Computed values

Crystal  Symmetry  System  Functional  Remark  Result
orthorhombic As₂FePdSr  F222, orthorhombic  -  r2SCAN meta-GGA  -  density of states within about 0.4 eV of the Fermi energy 0.502 states/eV per atom; largest atomic spin magnetic moment 2.904 Bohr magnetons
orthorhombic La₂PPt₈  Amm2, orthorhombic  +0.8% strain applied along the [100] axis  GGA-PBEsol  -  density of states within about 0.4 eV of the Fermi energy 0.456 states/eV per atom; strain energy 0.780 meV per atom; tension-positive uniaxial stress 1.703 GPa
orthorhombic Sc₅TiZn₆  Immm, orthorhombic  -  GGA-PBEsol  -  density of states within about 0.4 eV of the Fermi energy 0.879 states/eV per atom; degree of spin polarisation around EF 0.51 %; modulus of rigidity (Hill average) 46.74 GPa; Hill-averaged Young's modulus 119.3 GPa; largest atomic spin magnetic moment 0.421 Bohr magnetons; Poisson's ratio (Hill) 0.276
tetragonal CrF₂Sn₂Te₂  P4̄m2, tetragonal  -  GGA-PBEsol  not the ground state  density of states within about 0.4 eV of the Fermi energy 0.538 states/eV per atom; largest atomic spin magnetic moment 3.412 Bohr magnetons
rhombohedral EuHg  R3̄m, rhombohedral  -  PBEsol+D3(BJ)+U  -  density of states within about 0.4 eV of the Fermi energy 0.782 states/eV per atom; degree of spin polarisation around EF 19.02 %; largest atomic spin magnetic moment 6.803 Bohr magnetons
monoclinic Co₄FeNi₈  C2/m, monoclinic  under 6 GPa pressure  BEEF-vdW  -  density of states within about 0.4 eV of the Fermi energy 1.077 states/eV per atom; degree of spin polarisation around EF -66.39 %; largest atomic spin magnetic moment 2.617 Bohr magnetons
trigonal Cd₄S₃Sn₂Te₃  P3m1, trigonal  -  DFT-LDA  -  density of states within about 0.4 eV of the Fermi energy 0.197 states/eV per atom
rhombohedral C₅Ge₂Si₇  R3m, rhombohedral  under 1 GPa pressure  rVV10  -  density of states within about 0.4 eV of the Fermi energy 0.198 states/eV per atom
PtRu5Al6  Cmmm  -  MGGAC  -  density of states within about 0.4 eV of the Fermi energy 0.531 states/eV per atom
ZnAl2B6  P6/mmm  P6/mmm order with 42% unlike pairs  HSE06 hybrid DFT  -  density of states within about 0.4 eV of the Fermi energy 0.089 states/eV per atom
MoIr  Pnma  -  DFT-LDA  -  density of states within about 0.4 eV of the Fermi energy 0.793 states/eV per atom
Au9In3Bi2Sb  R3  at 4 GPa  r2SCAN meta-GGA  -  density of states within about 0.4 eV of the Fermi energy 0.319 states/eV per atom
orthorhombic EuIn₂  Imma, orthorhombic  with the lattice vectors of EuCd₂  N12  -  density of states within about 0.4 eV of the Fermi energy 1.302 states/eV per atom; degree of spin polarisation around EF 58.58 %; largest atomic spin magnetic moment 6.660 Bohr magnetons
Cu2ZnGeS4  Ama2  -0.75% biaxial strain in the (100) plane  GGA-PBEsol  -  density of states within about 0.4 eV of the Fermi energy 0.312 states/eV per atom; strain energy 0.655 meV per atom; mean in-plane stress σ∥ (positive = tensile) -0.671 GPa
monoclinic AgCuIn₆Ni₄  P2/m, monoclinic  +2.4% strain applied along the [100] axis  MGGAC  -  density of states within about 0.4 eV of the Fermi energy 0.423 states/eV per atom
orthorhombic MoO₂  Pbcn, orthorhombic  -  GGA-PBEsol  -  density of states within about 0.4 eV of the Fermi energy 0.399 states/eV per atom; ΔE (vs. Pa3̄ phase) -268.7 meV per atom
rhombohedral Co₈TaY₃  R3m, rhombohedral  -  optB88-vdW  -  density of states within about 0.4 eV of the Fermi energy 1.345 states/eV per atom; largest atomic spin magnetic moment 0.000 Bohr magnetons
TiNb3Co7Cu  R3m  -4.5% uniaxial strain along [11-20], other dimensions held  r2SCAN meta-GGA  -  density of states within about 0.4 eV of the Fermi energy 1.272 states/eV per atom; tension-positive uniaxial stress -21.36 GPa
trigonal ordered Sc₄.₅Al₁.₅N  P3̄m1, trigonal  under 16 GPa pressure  HSE06 hybrid DFT  doubtful: the average over energy may be far from the value at the Fermi level itself, and can even change the other way  density of states within about 0.4 eV of the Fermi energy 0.557 states/eV per atom
trigonal ordered GaP₀.₅As₀.₅  P3̄m1, trigonal  with the lattice vectors of Al₂PAs  GGA-PBEsol  -  density of states within about 0.4 eV of the Fermi energy 0.354 states/eV per atom
orthorhombic MnPb₄  Fmmm, orthorhombic  biaxially strained by -1% in the (001) plane  GGA-PBEsol  not the ground state; doubtful: the average over energy may be far from the value at the Fermi level itself, and can even change the other way  density of states within about 0.4 eV of the Fermi energy 0.646 states/eV per atom
HfTi2PdNi3P4  Pm  -  vdW-DF  -  density of states within about 0.4 eV of the Fermi energy 0.377 states/eV per atom
orthorhombic AgAu₇PdSn₃  Imm2, orthorhombic  -  optB88-vdW  -  density of states within about 0.4 eV of the Fermi energy 0.290 states/eV per atom
orthorhombic Fe₂Ge₈MnNi  Immm, orthorhombic  -  r2SCAN meta-GGA  -  density of states within about 0.4 eV of the Fermi energy 0.312 states/eV per atom; degree of spin polarisation around EF 33.87 %; largest atomic spin magnetic moment 2.221 Bohr magnetons
Ni10SnSiSe4  Cmmm  -0.8% uniaxial strain along [001]  rev-vdW-DF2  -  density of states within about 0.4 eV of the Fermi energy 0.610 states/eV per atom; strain energy 0.345 meV per atom; tension-positive uniaxial stress -1.038 GPa
orthorhombic ordered Si₁.₅Ge₀.₅C  C222, orthorhombic  -  AM05  -  density of states within about 0.4 eV of the Fermi energy 0.114 states/eV per atom
tetragonal Li₃MgPd₁₈Re₂  I4mm, tetragonal  -  r2SCAN meta-GGA  -  density of states within about 0.4 eV of the Fermi energy 0.901 states/eV per atom
TaNb2Ni2Al7  Cm  +3% uniaxial strain along [010], other dimensions held  r2SCAN meta-GGA  -  density of states within about 0.4 eV of the Fermi energy 0.599 states/eV per atom; strain energy 11.62 meV per atom; tension-positive uniaxial stress 8.181 GPa
monoclinic Ba₃HfP₆Zr₂  C2/m, monoclinic  -  BEEF-vdW  -  density of states within about 0.4 eV of the Fermi energy 0.198 states/eV per atom
tetragonal Ag₂Al₂NiRh  P4mm, tetragonal  under 5 GPa pressure  r2SCAN meta-GGA  -  density of states within about 0.4 eV of the Fermi energy 0.560 states/eV per atom
orthorhombic Fe₂Mg₄NiRhSb₄  I222, orthorhombic  -  HISS  -  density of states within about 0.4 eV of the Fermi energy 0.199 states/eV per atom; degree of spin polarisation around EF 14.33 %; largest atomic spin magnetic moment 3.197 Bohr magnetons
trigonal Mo₂Sn₂Te₁₀V  P3̄m1, trigonal  -  TM  -  density of states within about 0.4 eV of the Fermi energy 0.839 states/eV per atom; degree of spin polarisation around EF 17.86 %; largest atomic spin magnetic moment 1.623 Bohr magnetons